formula & symmetry & system & theory & remark & result & measured \\
\hline
wurtzite GaN with Ca on 12.5% of the cation sites and Ti on 12.5% of the cation sites & - & stress-free, one quasi-random Ga36Ca6Ti6N48 cell & LDA & not checked against measurements & unit-cell dimension a 3.245 Å; c 5.174 Å & - \\
B-doped layered hexagonal GaN (16.7% of cation sites, layers held flat) & - & in-plane lattice fixed to that of wurtzite (0001) at -1% biaxial strain, one Ga$_{40}$B$_{8}$N$_{48}$ special quasirandom structure & LDA & not checked against measurements & unit-cell dimension a 3.018 Å; c 5.421 Å & - \\
rutile-based superlattice of TiO$_{2}$ and HfO$_{2}$ layered parallel to the (110) plane & - & alternating blocks of 2 and 2 cation planes, no applied stress, P$\bar{1}$, directions indexed on the ideal rutile cell, taking a ≤ b & r²SCAN+rVV10 & not checked against measurements & length of lattice vector a 4.726 Å; lattice constant b 4.732 Å; lattice constant c 3.111 Å; volume per f.u. 34.77 Å³; maximum deviation from 90° of the angles between lattice vectors 1.4 degrees & - \\
B1-phase GaN with Si occupying 18.8% of the cation sites and 6.25% of the cation sites vacant for charge compensation & - & σ = 0, single SQS configuration, Ga$_{36}$Si$_{9}$N$_{48}$ & r²SCAN+rVV10 & not checked against measurements & unit-cell dimension a 4.161 Å & - \\
polar orthorhombic Hf$_{0.5}$Zr$_{0.5}$O$_{2}$ (space group 29) with cation-site Mn at 6.25% and compensating O vacancies on 3.12% of the O sublattice & - & σ = 0, single SQS configuration, Hf$_{15}$Zr$_{15}$Mn$_{2}$O$_{62}$ & r²SCAN+rVV10 & not checked against measurements & unit-cell dimension a 5.239 Å; b 5.033 Å; c 5.090 Å & - \\
CdZr & P4/nmm & - & PBEsol & - & length of lattice vector a 3.075 Å; lattice constant c 8.900 Å & a = 3.124, c = 8.75 Å (B11) \\
Ca/Si co-substituted AlN in the layered hexagonal phase, kept flat, with cation-site fractions of 8.33% and 8.33%, respectively & - & in-plane lattice fixed to that of wurtzite (0001) at -1% biaxial strain, one Al$_{40}$Ca$_{4}$Si$_{4}$N$_{48}$ special quasirandom structure & r²SCAN & not checked against measurements & unit-cell dimension a 3.113 Å; c 4.579 Å & - \\
polar orthorhombic (Pca21) HfO2 with Ca on 6.25% of the cation sites and compensating vacancies on 3.12% of the O sites & - & (111) film at +2% biaxial strain, one quasi-random Hf30Ca2O62 cell & r²SCAN & not checked against measurements & unit-cell dimension a 5.297 Å; b 5.077 Å; c 5.131 Å & - \\
perovskite GdScO3 & - & (001) film at -2% biaxial strain, space group P21/m, pseudocubic axes a ≤ b & LDA & not checked against measurements & length of lattice vector a 3.826 Å; lattice constant b 3.826 Å; lattice constant c 3.981 Å; volume per f.u. 58.19 Å³; average inter-octahedral bond angle at the shared anions 141.1 degrees; maximum deviation from 90° of the angles between lattice vectors 3.0 degrees & - \\
rutile TiO$_{2}$ with 1 Ti replaced by Hf in a supercell of 8 formula units & - & C2/m phase in a (001) film, misfit strain u$_{m}$ = -2%, referred to ideal rutile axes a ≤ b & r²SCAN+rVV10 & not checked against measurements & length of lattice vector a 4.528 Å; lattice constant b 4.528 Å; lattice constant c 3.026 Å; volume per f.u. 31.03 Å³; maximum deviation from 90° of the angles between lattice vectors 0.5 degrees & - \\
Sc-substituted wurtzite AlN (25% cation-site substitution) & - & σ = 0, single SQS configuration, Al$_{36}$Sc$_{12}$N$_{48}$ & HSE06 & - & unit-cell dimension a 3.222 Å; c 4.995 Å & - \\
sphalerite-type Al$_{0.67}$Sc$_{0.33}$N with Mg and Ti occupying 2.08% and 2.08% of the cation sublattice, respectively & - & σ = 0, single SQS configuration, Al$_{30}$Sc$_{16}$TiMgN$_{48}$ & r²SCAN & not checked against measurements & unit-cell dimension a 4.549 Å & - \\
Gd-substituted wurtzite AlN (4.17% cation-site substitution) & - & σ = 0, single SQS configuration, Al$_{46}$Gd$_{2}$N$_{48}$ & PBEsol & not checked against measurements & unit-cell dimension a 3.143 Å; c 5.018 Å & - \\
D022 TaPd3 & I4/mmm & - & r²SCAN & - & length of lattice vector a 3.896 Å; lattice constant c 8.008 Å & a = 3.88, c = 7.978 Å (D022) \\
B1-phase Zn$_{0.67}$Mg$_{0.33}$O with Ga occupying 12.5% of the cation sites and 6.25% of the cation sites vacant for charge compensation & - & σ = 0, single SQS configuration, Zn$_{23}$Mg$_{16}$Ga$_{6}$O$_{48}$ & PBEsol & not checked against measurements & unit-cell dimension a 4.233 Å & - \\
layered hexagonal GaN (layers constrained to be planar) with 50% of the cations replaced by Sc atoms that fill adjacent basal planes one after another & - & variable-cell relaxation to zero stress, Ga$_{24}$Sc$_{24}$N$_{48}$ supercell & PBEsol & - & unit-cell dimension a 3.575 Å; c 4.353 Å & - \\